DFT results

With r2SCAN, we obtain for the (100) surface of TaNbSn (I4mm) (5.3 Å film) a vacuum work function of 3.96 eV. With rev-vdW-DF2, we obtain for a neutral H interstitial in Ta2Mo (I4/mmm) (27-atom cell, Ta-rich) (remark: doubtful: it includes the strain energy of another functional's geometry) an energy of formation of -0.30 eV. Calculations on a (110) film of HfIrSn (about 9 Å thick, with Pt for the outermost Ir) with HSE06 (remark: doubtful: this k-mesh is coarse for a metal) yield a vacuum work function of 4.43 eV. With LDA, we obtain for a Cl5Cs2MoO(100) slab (I4mm) (3.6 Å film) a VBM depth below vacuum of 4.97 eV. With r2SCAN, we obtain for a neutral Rh vacancy in RuRhAl2 (Fm-3m) (32-atom cell, from the pure elements) (remark: doubtful) an energy of formation of 3.18 eV. Calculations on the O(i)^0 defect in HfN3NbTa (P3m1) (48-atom cell, from the pure elements) with PBEsol yield an energy of formation of 0.97 eV. With PET-MAD-S 1.6 (machine-learned potential), we obtain for the (100) surface of YCuBi2 (P4/nmm) (6.7 Å film) an E_surf of 0.73 J/m^2. With PBEsol, we obtain for N3NbZr3 (Cmcm) a mean density of states in a window of roughly ±0.4 eV centred on EF of 0.458 states/eV per atom. With PET-MAD-S 1.6 (machine-learned potential), we obtain for Y6Cu4AgAu (I4/mmm) a volume per atom of 21.7 Å3/atom. Calculations on a CoNi2PtSi5(11-20) slab (P3m1) (3.7 Å film) with MACE-MPA-0 (machine-learned potential) yield an E_surf of 1.39 J/m^2. Calculations on CoGe4La2Pd3 (P4mm) with PBEsol yield a mean density of states in a window of roughly ±0.4 eV centred on EF of 0.652 states/eV per atom. Calculations on the Vac(Ir)^0 defect in AlIrNiY2 (Imm2) (30-atom cell, from the pure elements) with BEEF-vdW (remark: doubtful: it includes the strain energy of another functional's geometry) yield an energy of formation of 2.58 eV.